DFT results

V2O5 (space group P4) by r²SCAN+rVV10 => formation energy per atom -2.49 eV/atom [observed: V2O5 (Pmmn): formation enthalpy -373 kcal/mol, or -2.31 eV/atom (298 K)]